DFT results

Sc2CuS [Cmcm], (001) surface, 11.2 Å film by PBEsol -> work function 3.35 eV
Heusler AlPd₂Sc [Fm3̄m], point defect Si_Al, 1 out of 8 by HSE06 (remark: doubtful: it includes the strain energy of another functional's geometry) -> substitution energy E_sub 0.55 eV
trigonal platinum silver sulfide Pt₂AgS₃ [P3̄m1], point defect S_Pt× (6-fold site), 36 atoms per supercell, pure elements as reference by PBEsol -> defect formation enthalpy ΔHf 1.45 eV
tetragonal CoMg₂H₅, point defect Mg_Co×, 32 atoms per supercell, pure elements as reference by r²SCAN -> defect formation enthalpy ΔHf 4.13 eV